Compound & Case & Theory & Remark & Result \\
\hline
isolated neutral As–Ag atom pair & lowest-lying state found, rV(r)/(Z_1Z_2) in atomic units & scalar-relativistic r2SCAN & not checked against measurements & screening function (0.3 Å apart) 0.128; screening function (0.4 Å apart) 0.0804; screening function (0.45 Å apart) 0.0647; screening function (0.5 Å apart) 0.0511; screening function (0.6 Å apart) 0.0332; screening function (0.7 Å apart) 0.0228 \\
amorphous SiO$_{2}$ surface with an OH density of 4.1 nm⁻² & reaction O-H* + Mo(cht)(CO)3 → O-Mo(CO)3(cht·H)* (Mo(cht)(CO)3 = tricarbonyl(cycloheptatriene)molybdenum) at a full inhibitor layer of bis(dimethylamino)dimethylsilane (bound by SiMe2(NMe2)2 + H* → SiC4H12N* + C2H7N; 2.1 per nm²), less one molecule per cell,, 1.45 nm² slab cell, gas phase at 10 Pa & transition-state theory on ωB97M-V//r2SCAN+rVV10 & not checked against measurements; a lower path may exist; one patch of a glass that a learned potential made; the reference layer relaxed to a lower form; the slab has a lower form; with estimated vibrations & Arrhenius activation energy of the reaction from the adsorbed state (250 °C) 1.47 eV; log10 of the rate constant of the reaction from the adsorbed state in s⁻¹ (250 °C) -1.6; log10 of the reverse rate constant in s⁻¹ (250 °C) 3.1; log10 of the forward rate per site in s⁻¹, ignoring the reverse reaction (250 °C) -7.9 \\